Simulation summary

low quartz (silica) by PBE+D3(BJ) (remark: doubtful) => hole mass (harmonic mean over directions) 3.641 m_e
HfZr2SiO8 in Amm2 by LDA (remark: doubtful: it includes the strain energy of another functional's geometry) => formation energy -3.51 eV per atom
Sn3S2Te in I4/mmm by LDA => density 5.909 g/cm³, mean distance to the nearest neighbour 2.842 Å, lattice constant a 4.185 Å, lattice constant c 17.58 Å, mean distance from the Sn site to its 6 nearest neighbours 2.952 Å
In6P5As in C222, (001) biaxial strain, ε = -2.4% by SevenNet-0 (machine-learned potential) => energy relative to the unstrained cell 8.976 meV/atom, mean in-plane stress, positive in tension -2.244 GPa
HfWNbN3 in Imm2, 16 GPa by PBEsol => volume 10.2 Å³ per atom
ZnB4Ge in Pmmm by PBE => density of states within about 0.2 eV of the Fermi level 0.210 states/eV per atom
Al3P2As in Cc by PBE (remark: doubtful: it includes the strain energy of another functional's geometry) => formation energy -0.58 eV per atom
B2 ScRu in Pm-3m, -3% uniaxial strain along [110] by PBEsol => lowest optical phonon at the zone centre (negative if imaginary) 212.7 cm⁻¹
2H-aluminum phosphide by r2SCAN => elastic constant C33 185.9 GPa, elastic constant C44 41.00 GPa, Poisson's ratio (Hill average) 0.267, Vickers hardness (empirical estimate) 7.535 GPa, longitudinal speed of sound in a polycrystal 8.194 km/s, transverse speed of sound in a polycrystal 4.622 km/s [lab value: AlP (F-43m): microindentation hardness = 5.5 GPa]
LaRh3Si2 in P6/mmm by PET-MAD-S 1.6 (machine-learned potential) => volume 16.7 Å³ per atom
B2 MnZn in Pm-3m, (001) biaxial strain, ε = +0.8% by RPBE => density of states within about 0.4 eV of the Fermi level 0.551 states/eV per atom, largest spin moment on one atom 3.751 μB, energy relative to the unstrained cell -0.200 meV/atom, mean in-plane stress, positive in tension 0.085 GPa [lab value: unstrained Mn0.50Zn0.50 (alloy, β1, CsCl type, Pm-3m): ordered moment = 3.4 μB (for Mn, canted, total Mn moment, neutron diffraction)]
In8P3As5 in Pm, Pm chemical order, 46% hetero-pairs by GFN1-xTB (tight binding) (remark: without LO-TO splitting) => highest zone-center phonon frequency 337 cm⁻¹